amorphous InGaZnO4, Zn atom (bonded to 4 O; 3.22 Å from the defect) at interstitial H (charge -1; as a hydroxyl; nearest metals Ga at 2.5 Å, Ga at 2.7 Å, In at 2.8 Å, Ga at 3.2 Å and Zn at 3.2 Å) by r²SCAN (remark: not checked against measurements; a learned potential made the glass; it may ionize in a larger cell; metals trap two of the electrons, and in HSE06 such forms are almost never as stable as charge +1; includes a lasting rearrangement of the glass; without the cell's charged background, about 0.2 eV higher per unit of positive charge; with the core hole its sign may differ) -> Zn 1s binding energy shift without final-state effects, relative to the Zn average in the defect-free film 0.55 eV, Zn 1s binding energy shift without final-state effects, relative to the same atom in the absence of the defect 0.20 eV
amorphous In-Zn oxide (In:Zn = 1:3), Zn atom (bonded to 4 O; 1.88 Å from the defect) at an O vacancy (charge +2; the missing O was bonded to 1 In and 3 Zn; nearest metals Zn at 1.9 Å, In at 2.6 Å, Zn at 2.7 Å, Zn at 2.7 Å and Zn at 3.1 Å) by r²SCAN (remark: not checked against measurements; a learned potential made the glass; without the cell's charged background, about 0.2 eV higher per unit of positive charge; with the core hole its sign may differ) -> Zn 1s binding energy shift without final-state effects, relative to the Zn average in the defect-free film 0.67 eV, Zn 1s binding energy shift without final-state effects, relative to the same atom in the absence of the defect 0.49 eV
In-Ga-Zn oxide (amorphous, 1:1:4 metal atomic ratio), Zn atom (bonded to 3 O and 1 H; to 4 O without the defect; 1.56 Å from the defect) at an O vacancy holding one H (charge -1; as H on metal; the missing O was bonded to 1 In and 3 Zn; nearest metals Zn at 1.6 Å, Zn at 1.8 Å, In at 2.0 Å, Zn at 2.1 Å and Zn at 3.5 Å) by r²SCAN (remark: not checked against measurements; a learned potential made the glass; it may ionize in a larger cell; metals trap two of the electrons, and in HSE06 such forms are almost never as stable as charge +1; without the cell's charged background, about 0.2 eV higher per unit of positive charge; with the core hole its sign may differ) -> Zn 1s binding energy shift without final-state effects, relative to the Zn average in the defect-free film 0.85 eV, Zn 1s binding energy shift without final-state effects, relative to the same atom in the absence of the defect 0.88 eV
amorphous Ga-Zn oxide (Ga:Zn = 1:5), Zn atom (bonded to 4 O; 3.22 Å from the defect) at interstitial H (charge -1; as H on metal; nearest metals Zn at 1.6 Å, Zn at 1.8 Å, Zn at 2.6 Å, Ga at 2.9 Å and Zn at 3.2 Å) by r²SCAN (remark: not checked against measurements; a learned potential made the glass; usually not the lowest form at this charge; without the cell's charged background, about 0.2 eV higher per unit of positive charge; with the core hole its sign may differ) -> Zn 1s binding energy shift without final-state effects, relative to the Zn average in the defect-free film -0.50 eV, Zn 1s binding energy shift without final-state effects, relative to the same atom in the absence of the defect -0.11 eV
amorphous In-Ga-Zn oxide (In:Ga:Zn = 2:1:1), Zn atom (bonded to 4 O and 1 H; to 4 O without the defect; 1.86 Å from the defect) at interstitial H (charge -1; as H on metal; nearest metals In at 1.8 Å, Zn at 1.9 Å, Zn at 1.9 Å, Zn at 2.3 Å and Ga at 3.2 Å) by r²SCAN (remark: not checked against measurements; a learned potential made the glass; usually not the lowest form at this charge; without the cell's charged background, about 0.2 eV higher per unit of positive charge; with the core hole its sign may differ) -> Zn 1s binding energy shift without final-state effects, relative to the Zn average in the defect-free film -0.33 eV, Zn 1s binding energy shift without final-state effects, relative to the same atom in the absence of the defect -0.03 eV
amorphous In-Ga-Zn oxide (In:Ga:Zn = 1:1:2), Zn atom (bonded to 4 O; 2.59 Å from the defect) (the lower in shift of 2 such) at interstitial H (charge -1; as a hydroxyl; nearest metals Zn at 2.6 Å, Zn at 2.6 Å, Ga at 2.6 Å, Ga at 2.6 Å and In at 2.9 Å) by r²SCAN (remark: not checked against measurements; a learned potential made the glass; metals trap two of the electrons, and in HSE06 such forms are almost never as stable as charge +1; includes a lasting rearrangement of the glass; without the cell's charged background, about 0.2 eV higher per unit of positive charge; with the core hole its sign may differ) -> Zn 1s binding energy shift without final-state effects, relative to the Zn average in the defect-free film 0.00 eV, Zn 1s binding energy shift without final-state effects, relative to the same atom in the absence of the defect 0.10 eV
In-Ga-Zn oxide (amorphous, 5:1:6 metal atomic ratio), Zn atom (bonded to 4 O and 1 H; to 4 O without the defect; 1.91 Å from the defect) at interstitial H (charge -1; as H on metal; nearest metals In at 1.9 Å, Zn at 1.9 Å, Zn at 3.0 Å, In at 3.1 Å and In at 3.3 Å) by r²SCAN (remark: not checked against measurements; a learned potential made the glass; usually not the lowest form at this charge; without the cell's charged background, about 0.2 eV higher per unit of positive charge; with the core hole its sign may differ) -> Zn 1s binding energy shift without final-state effects, relative to the Zn average in the defect-free film -0.02 eV, Zn 1s binding energy shift without final-state effects, relative to the same atom in the absence of the defect 0.19 eV
amorphous In-Ga-Zn oxide (In:Ga:Zn = 2:1:2), Zn atom (bonded to 4 O; 2.91 Å from the defect) at interstitial H (charge -1; as a hydroxyl; nearest metals Ga at 2.4 Å, Zn at 2.4 Å, Zn at 2.6 Å, Zn at 2.7 Å and Zn at 2.9 Å) by r²SCAN (remark: not checked against measurements; a learned potential made the glass; metals trap two of the electrons, and in HSE06 such forms are almost never as stable as charge +1; includes a lasting rearrangement of the glass; without the cell's charged background, about 0.2 eV higher per unit of positive charge; with the core hole its sign may differ) -> Zn 1s binding energy shift without final-state effects, relative to the Zn average in the defect-free film -0.10 eV, Zn 1s binding energy shift without final-state effects, relative to the same atom in the absence of the defect 0.07 eV
amorphous ternary oxide containing gallium and zinc in a mole ratio of 1 to 2, Zn atom (with a share of the trapped electrons; neighbours O at 1.98, 2.04 and 2.04 Å; nearest metal Zn at 2.49 Å; 1.51 Å from the defect) at an O vacancy (charge 0; the missing O was bonded to 4 Zn; nearest metals Zn at 1.5 Å, Zn at 1.5 Å, Zn at 1.8 Å, Ga at 2.9 Å and Zn at 3.0 Å) by r²SCAN (remark: not checked against measurements; a learned potential made the glass; with the core hole its sign may differ) -> Zn 1s binding energy shift without final-state effects, relative to the Zn average in the defect-free film 0.55 eV, Zn 1s binding energy shift without final-state effects, relative to the same atom in the absence of the defect 0.82 eV